Calculated properties

Compound	Space group	System	Functional	Result
Ca13Al14	C2/m	(10-1) face	r2SCAN meta-GGA	surface energy 0.75 J/m²
Cu2HgGeTeS3	Cm	Co dopant on a Cu site	the study of a defect (r²SCAN, along one configuration coordinate)	width of the defect's emission band at half its height, at 300 K 0.23 eV; defect's Huang-Rhys factor 9.1
Ta4N5	I4/m	-	r2SCAN meta-GGA	elongation of the equilibrium shape 1; flatness of the equilibrium shape 1.024; share of the equilibrium shape on its main form of face 60 %; mean surface energy of the equilibrium shape 1.60 J/m²; formation energy of a 5 nm particle -1.108 eV per atom; sphericity of the equilibrium shape 0.83
SrNi2Cd	Pmma	-	r2SCAN meta-GGA	volume 19.6 Å³ per atom